Simulation summary

Calculations on InAlS3 in R3m (+1.5% equibiaxial strain in (0001)) with r2SCAN+D3(BJ) yield an a-axis lattice constant of 3.799 Å, a c of 26.54 Å, a ρ of 3.574 g/cc, a mean NN distance of 2.358 Å, a shortest In nearest-neighbour distance of 2.532 Å and a maximum first-shell In–neighbour separation r_max of 2.717 Å.